Calculated properties

formula; system; method; remark; Al 2p3/2 binding energy shift relative to the substrate peak [eV]
hydroxylated α-Al2O3(0001), with 15.3 bridging OH per nm²; Al atom (bonded to F and 2 C, and to O of the surface) of intact adsorbed AlMe2F, coverage 0.73 per nm²; HSE06 ΔSCF on r2SCAN+rVV10 geometries; its lab check passed, but had no case like this; 0.22